compound & system & method & remark & C_Q (e²qQ/h) of ¹⁷O [MHz] & quadrupole asymmetry parameter η \\
\hline
InGaZnO$_{4}$ in the amorphous state & O atom (bonded to 2 In and 1 Ga; 3.25 Å from the defect) at an O vacancy (charge 0; the missing O was bonded to 2 In, 1 Ga and 1 Zn; nearest metals Ga at 1.4 Å, In at 2.0 Å, Zn at 2.5 Å, In at 2.7 Å and Zn at 3.2 Å) & r2SCAN & such values missed their lab check; a learned potential made the glass & 5.89 & 0.47 \\